Computed values

| compound | system | theory | remark | log10 of the rate constant of the reaction from the adsorbed state in s⁻¹ (400 °C) |
|---|---|---|---|---|
| amorphous SiO2 with 4.1 OH per nm² | reaction O-H* + MoO2Cl2 → O-MoO2Cl* + HCl at a full inhibitor layer of butyltrihydroxysilane (bound by Si(nBu)(OH)3 + H* → SiC4H11O2* + H2O; 2.8 per nm²), 1.45 nm² cell, gas at 10 Pa | transition-state theory on optB88-vdW//r²SCAN+rVV10 | not checked against measurements; an unconfirmed saddle; one patch of a glass that a learned potential made; the slab has a lower form; with estimated vibrations | 3.1 |